Calculated properties

r2SCAN on HSE06 geometries run on zinc-blende SiGe, Cuᵢ, an ordered alloy, charge 0, spin 1/2, about Td symmetry, nucleus: Si with 4 Ge at 2.40 Å, 9.9 Å from the atom with the most spin, mean of 12 alike (remark: probably depends on the cell's size; the isotropic part lacks core polarization) finished: isotropic ²⁹Si hyperfine coupling a = -4.52 MHz, axial ²⁹Si hyperfine coupling b (A∥ = a + 2b) = -0.45 MHz